ScInTeO6 in P312 by DFT (r2SCAN) -> quadrupole coupling size (In) 143 MHz, highest NQR line (In) 23.8 MHz, field gradient Vzz (Te) 1.81 ×10²¹ V/m², field gradient's asymmetry (Te) 0.00, field gradient Vzz (O) 10.8 ×10²¹ V/m², field gradient's asymmetry (O) 0.89
tetragonal VMoRu2 intermetallic in P4/mmm, No. 123 by DFT (r2SCAN) -> quadrupole coupling size (Mo) 0.591 MHz, highest NQR line (Mo) 0.177 MHz, field gradient Vzz (Ru) -0.13 ×10²¹ V/m², field gradient's asymmetry (Ru) 0.00, quadrupole coupling size (Ru) 1.39 MHz, highest NQR line (Ru) 0.418 MHz
monoclinic cesium potassium bismuth oxide CsKBi2O4 in C2, No. 5 by DFT (r2SCAN) -> quadrupole coupling size (K) 3.96 MHz, highest NQR line (K) 1.98 MHz
trigonal europium zinc antimonide EuZn2Sb2 in P-3m1, No. 164 by r²SCAN+rVV10 -> quadrupole coupling size (Zn) 2.01 MHz, highest NQR line (Zn) 0.602 MHz, field gradient Vzz (Sb) -6.27 ×10²¹ V/m², field gradient's asymmetry (Sb) 0.00, quadrupole coupling size (Sb) 82.4 MHz, highest NQR line (Sb) 24.7 MHz
La2Pd2Si in Immm by DFT (r2SCAN) -> quadrupole coupling size (Pd) 337 MHz, highest NQR line (Pd) 101 MHz, field gradient Vzz (Si) -1.85 ×10²¹ V/m², field gradient's asymmetry (Si) 0.44
triclinic C18H16CuNa2O16 in P-1, No. 2 by r²SCAN+rVV10 -> quadrupole coupling size (Cu) 30.9 MHz, highest NQR line (Cu) 15.5 MHz
orthorhombic BFeO4Pb in Pnma, No. 62 by r²SCAN+U -> quadrupole coupling size (B) 2.51 MHz, highest NQR line (B) 1.26 MHz
Ca2Pd3In in R-3m by DFT (r2SCAN) -> quadrupole coupling size (Pd) 160 MHz, highest NQR line (Pd) 46.5 MHz, field gradient Vzz (In) -11.4 ×10²¹ V/m², field gradient's asymmetry (In) 0.00, quadrupole coupling size (In) 213 MHz, highest NQR line (In) 35.5 MHz
CrTa2SeS5 in Cm by r²SCAN+rVV10 -> quadrupole coupling size (Ta) 1753 MHz, highest NQR line (Ta) 374 MHz, field gradient Vzz (Se) 14.2 ×10²¹ V/m², field gradient's asymmetry (Se) 0.33
hexagonal Ni2HfAl intermetallic in P63/mmc, No. 194 by DFT (r2SCAN) -> quadrupole coupling size (Hf) 1434 MHz, highest NQR line (Hf) 307 MHz, field gradient Vzz (Al) 4.01 ×10²¹ V/m², field gradient's asymmetry (Al) 0.00, quadrupole coupling size (Al) 14.2 MHz, highest NQR line (Al) 4.26 MHz
TaNiRhPd in Pmmm by DFT (r2SCAN) -> quadrupole coupling size (Ni) 17.5 MHz, highest NQR line (Ni) 8.81 MHz, field gradient Vzz (Rh) -8.23 ×10²¹ V/m², field gradient's asymmetry (Rh) 0.34, field gradient Vzz (Pd) 6.46 ×10²¹ V/m², field gradient's asymmetry (Pd) 0.97
triclinic C15H13NO5S in P-1, No. 2 by r²SCAN+rVV10 -> quadrupole coupling size (S) 30.6 MHz, highest NQR line (S) 15.4 MHz